First-principles data

Formula & Space group & Case & Theory & Remark & Result \\
\hline
Q³ α-cristobalite SiO$_{2}$(101) surface (4.9 SiOH nm⁻²) & - & band of the Si-O stretch of OH bonded to Si (mixed with the bend of OH bonded to Si; motion of the slab's own bonds; the higher in wavenumber of 2 such; one mode per cell) at the reacting site after the step O-SiMe3* + MoO2Cl2 → O-MoO2Cl* + SiMe3Cl (earlier: SiMe3(NMe2) binds at O-H and loses NMe2 as HNMe2), cell area 1.6 nm² & rev-vdW-DF2 & the product may have lower forms & mean length of the bonds involved in the stretch 1.628 angstrom \\
initially bare tetragonal SrTiO3(001), SrO-ended, after replacing 7.4 O per nm² by S & - & reaction O(surface) + H2S(g) → S(surface) + H2O(g), 1.21 nm² surface cell & r2SCAN+rVV10 & not checked against measurements; a rebuilt layer, which a real surface needn't reach & coverage-averaged reaction energy, 0 → this coverage -0.24 eV; avg. reaction energy, initial coverage 5.0 nm⁻², final coverage as stated 0.79 eV \\
single-layer SnS-type SiGeS$_{2}$ with upper Si/S and lower Ge/S atoms & - & with the polar displacement along the diagonal, on its own relaxed lattice & PBEsol & not checked against measurements; the gap closes away from the polar form, so it's sensitive to the k-mesh & relative energy E$_{rel}$ with the polar configuration as reference 66.13 meV per 4-atom cell \\
reaction Co(iPr-amd)2* → Co(CH3CH(CH3)NC(CH2)NCH(CH3)CH3)(iPr-amd)* + H* on Co/Si-terminated CoSi2(110) & - & iPr-amd: N,N'-diisopropylacetamidinate & optB88-vdW//rev-vdW-DF2 & the same calculation in rev-vdW-DF2 missed its lab check; the barrier may be far too high, as the path may not begin at the reactant's lowest pose & activation energy (E$_{a}$) relative to the adsorbed reactant state 0.57 eV; apparent activation barrier, referenced to the gas-phase reactant -2.30 eV \\
Ta_2 cluster supported on a MoTe$_{2}$ monolayer & - & minimum-energy configuration found, non-reacted with the surface & PBEsol & the same calculation in r2SCAN+rVV10 missed its lab check; a cluster changed between flat and heaped in this method; the heaped form may be barely stable, or a saddle & E$_{form}$ per atom (vs. bulk metal) 4.63 eV; E$_{bind}$ per atom, free-atom reference (positive = stable) 4.31 eV \\
C1 Ti1 & Fm$\bar{3}$m, no. 225 & interstitial Ge (Ge$_\text{i}$) & r2SCAN & not checked against measurements; it pushes an atom of C off its site & solution energy of Ge relative to bulk Ge 6.32 eV \\
alpha-Al$_{2}$O$_{3}$ & - & La-Mg pair (LaAl–MgAl), charge 0, spin 1/2, about C1 symmetry, nucleus: Mg with 6 O at 1.89 to 2.27 Å, part of the defect, 2.27 Å from the atom with the most spin & r2SCAN on HSE06 geometries & - & Voronoi atomic spin population ρ -0.003 electrons \\
reaction Hf(N(CH3)2)2(NH3)(Cp)* → Hf(N(CH3)2)2(Cp)* + NH3* on Hf/N-terminated HfN(100) & - & - & harmonic transition-state theory on rev-vdW-DF2 & this method missed its lab check on barriers & log10 of the forward rate constant in s⁻¹ at 200 °C 11.7; log10 of the forward rate constant in s⁻¹ at 300 °C 12.2; log10 of the forward rate constant in s⁻¹ at 400 °C 12.5; log10 of the site-normalized backward rate constant in s⁻¹ at unit coverages, 300 °C 3.1 \\
reaction Zn(C$_{2}$H$_{5}$)$_{2}$* → Zn(C$_{2}$H$_{5}$)* + C$_{2}$H$_{5}$* on Mo(110) precovered with 2.3 acac per nm² & - & 1.75 nm² cell, acac: acetylacetonate & r2SCAN+rVV10//rev-vdW-DF2 & the same calculation in rev-vdW-DF2 missed its lab check on clean surfaces' barriers; it may split as it lands; the layer has a lower arrangement that the search missed & activation energy (E$_{a}$) relative to the adsorbed reactant state 0.35 eV \\
Se1 Zn1 & - & native Se interstitial (Se$_\text{i}$), overall spin moment 1 μB when the defect charge is +1, 0 μB when it is 0 & HSE06 + one-dimensional multiphonon theory & from an extrapolated curve; such values missed their lab check badly, and real capture can be far faster & hole capture cross-section σ$_{p}$ at 300 K via direct multiphonon emission, defect charge q = 0 before capture 4.1e-16 cm²; hole capture cross-section σ$_{p}$ at 150 K via direct multiphonon emission, defect charge q = 0 before capture 5.7e-16 cm²; hole capture cross-section σ$_{p}$ at 450 K via direct multiphonon emission, defect charge q = 0 before capture 3.2e-16 cm²; C$_{p}$ (300 K, direct multiphonon capture, defect charge q = 0 before capture) 5e-09 cm³/s; E$_{a}$ of the hole-capture cross-section σ$_{p}$(T) around 300 K (initial charge state q = 0) -0.02 eV \\
bare AlN(10-10) & - & ordered monolayer of the thiol C11H24S (R-SH → RS* + H*, R = undecyl, H* on a surface anion), 4.32 molecules per nm², 2 per cell & r2SCAN+rVV10 on rev-vdW-DF2 geometries & this kind of calculation missed its lab check; such changes were mostly too negative & work function shift ΔΦ on coating (vacuum-level step, excluding band bending) -0.42 eV \\
a single W adatom on Ru(0001) with Sb in a quarter of its top layer & - & - & r2SCAN+rVV10 & not checked against measurements; the adatom is metastable, as it's lower once it enters or rearranges the surface; it may sink or react before it hops; the program warned about an electronic state; the slab's magnetism may be an artefact; the added element's arrangement is assumed & E$_{a}$ for hopping along the fast-diffusion direction 1.350 eV; E$_{a}$ (exchange mechanism, adatom with surface atom) 1.007 eV \\